{"compound": "TiMo3Se7Te", "space_group": "P1", "method": "rVV10", "D(E) averaged from about 0.4 eV below to about 0.4 eV above E_F [states/eV per atom]": 0.441}
{"compound": "RuPtO4", "space_group": "P21/c", "method": "GGA-PBEsol", "D(E) averaged from about 0.4 eV below to about 0.4 eV above E_F [states/eV per atom]": 0.479}
{"compound": "Zr-Rh-Ga compound Zr₃RhGa₅", "space_group": "#189", "system": "(101̄0) facet, 22.9 Å film", "method": "r²SCAN+SOC", "remark": "doubtful: it includes the strain energy of another functional's geometry", "surface energy [J m⁻²]": 1.5}
{"compound": "Ba-Ag-Zn compound BaAg₄Zn₄", "space_group": "#87", "system": "(001) facet, 9.1 Å film", "method": "r²SCAN", "⟨d_NN⟩ [Å]": 2.696, "film thickness (nucleus to nucleus) [Å]": 7.135, "closest atom–atom distance [Å]": 2.564}
{"compound": "NbNiSi", "space_group": "P4/nmm", "system": "(100) surface, 3.5 Å film", "method": "r²SCAN", "⟨d_NN⟩ [Å]": 2.348, "film thickness (nucleus to nucleus) [Å]": 2.138, "closest atom–atom distance [Å]": 2.232}
{"compound": "palmierite-type barium orthovanadate", "system": "substitutional Zr impurity at the Ba site (6-fold site), 8.33% Zr", "method": "vdW-DF2", "remark": "doubtful: the cell's symmetry or starting geometry may have kept it from a lower structure", "calculated largest E_g near the Fermi energy [eV]": 3.384, "calculated HOMO-LUMO gap [eV]": 0.044, "measured": "undoped Ba3V2O8 (rhombohedral, R-3m): optical gap = 4.0 eV (fundamental absorption boundary, optical absorption)"}
{"compound": "Ti₃CN₂", "space_group": "#129", "method": "BEEF-vdW", "D(E) averaged from about 0.4 eV below to about 0.4 eV above E_F [states/eV per atom]": 0.361}
{"compound": "AsOF", "space_group": "#33", "system": "neutral O vacancy, 24-atom cell", "method": "B3PW91", "calculated largest E_g near the Fermi energy [eV]": 4.231, "calculated HOMO-LUMO gap [eV]": 4.231}
{"compound": "Ni₄AlGe (nickel aluminum germanide)", "space_group": "#26", "system": "substitutional Tl impurity at the Al site, 1 in 4", "method": "rev-vdW-DF2", "remark": "doubtful: it includes the strain energy of another functional's geometry", "ΔE_sub [eV]": 2.7}
{"compound": "Ti8MnWCo2", "space_group": "C2/m", "method": "r²SCAN", "volume [Å³/atom]": 15}
{"compound": "Sr-Zn-In-Al compound Sr₂Zn₄InAl₃", "space_group": "#115", "system": "neutral Al vacancy (4-fold site), 30-atom cell, from the pure elements", "method": "r²SCAN", "E_form [eV]": 1.3}
{"compound": "Ir-Cu-Al compound Ir₂CuAl₄", "space_group": "#166", "system": "(0001) facet, 13.3 Å film", "method": "GGA-PBEsol", "remark": "doubtful: the k-mesh, or the interpolation on it, may be too coarse", "D(E) averaged from about 0.2 eV below to about 0.2 eV above E_F [states/eV per atom]": 0.250}
{"compound": "CdZn₃S₂Te₂", "space_group": "#156", "system": "substitutional Se impurity at the Te site (site 1 of 2), 1 in 8", "method": "GGA-PBEsol", "ΔE_sub [eV]": -0.6}
{"compound": "Nb-Co-Ag compound NbCo₄Ag", "space_group": "#216", "method": "PBEsol+DMFT", "long-time d-shell moment in the paramagnet (maximum over sites) [Bohr magnetons]": 0.431, "largest instantaneous d-shell magnetic moment [Bohr magnetons]": 1.757, "m*/m_band": 1.722}
{"compound": "infinite-layer CaCuO₂", "method": "GGA-PBEsol", "D(E) averaged from about 0.4 eV below to about 0.4 eV above E_F [states/eV per atom]": 0.181}
{"compound": "TaPt", "space_group": "Pmma", "system": "(110) surface, 8.7 Å film", "method": "v2-sregTM", "D(E) averaged from about 0.2 eV below to about 0.2 eV above E_F [states/eV per atom]": 0.732}